Simulation summary

We ran r2SCAN on a nearest-neighbor C<sub>O</sub>–Zn<sub>Ga</sub> pair in beta-gallium oxide [C2/m] (charge +3, on the O site with 3 Ga at 1.84 to 1.94 Å and the Ga site with 4 O at 1.84 to 1.87 Å) (remark: such values missed their lab check) and found that its initial-state O 1s core-level shift ΔE<sub>B</sub> with respect to the perfect crystal for the atom at 3.5 Å from the defect centre is 0.82 eV, its initial-state O 1s core-level binding-energy shift relative to the perfect crystal, averaged over 2 atoms 3.9 Å from the defect center is 0.87 eV, its initial-state O 1s BE shift vs. pristine bulk (one atom at 4.0 Å from the defect center, lower-valued of 2 distinct environments there) is 0.86 eV, its O 1s BE shift vs. defect-free bulk in the initial-state approximation (single atom 4.0 Å from the defect centre, higher-valued of 2 environments at this distance) is 1.54 eV and its initial-state O 1s core-level shift ΔE<sub>B</sub> with respect to the perfect crystal for the atom at 4.3 Å from the defect centre is 1.34 eV. We ran r²SCAN+rVV10 on a surface Si atom (bonded to 3 N, and to F of the adsorbate; 0.4 Å below the adsorbate-free surface's top heavy atom) beside reacted BF3 (split into BF2 (on N and Si) and F (on Si)) on bare (0001) β-Si<sub>3</sub>N<sub>4</sub> (coverage 0.67 per nm²) (remark: the surface is metastable, as it has a lower form; other products may be lower) and found that its smallest bond length d(Si–N) is 1.60 angstrom, its longest Si–N bond is 1.76 angstrom and its Si–F bond length to the adsorbate is 1.84 angstrom. When a nearest-neighbor N<sub>O</sub>–N<sub>O</sub> pair in anatase (titanium dioxide) (charge +1, spin 1/2, about Cs symmetry, nucleus: O with 3 Ti at 1.92 to 1.99 Å, 2.9 Å from the atom with the most spin, mean of 2 alike) is calculated with HSE06 (remark: this charge is never the stable one), the principal component of A(¹⁷O) with the smallest absolute value is -0.29 MHz, the intermediate-magnitude principal value of the ¹⁷O hyperfine tensor is -0.46 MHz, the principal component of A(¹⁷O) with the largest absolute value is -8.13 MHz and the core-polarization contribution to the ¹⁷O isotropic hyperfine coupling constant is 1.67 MHz. When an ordered monolayer of the carboxylic acid C12H25NO2 (R-COOH → RCOO* + H*, R = 11-aminoundecyl, H* on a surface anion) on bare SnO<sub>2</sub>(110) in the rutile structure (2.33 molecules per nm², 1 per cell) is calculated with optB88-vdW on rev-vdW-DF2 geometries (remark: not checked against measurements; sensitive to the slab's thickness), the energy of reaction per attached molecule starting from the unfunctionalised substrate and the gas (negative if downhill) is -3.87 eV.